With r2SCAN meta-GGA, we obtain for AgCu2O4 (C2/m) a bulk modulus K of 91 GPa.
With r2SCAN meta-GGA, we obtain for monoclinic SnSi9 (P2/c) a bulk modulus K of 89 GPa.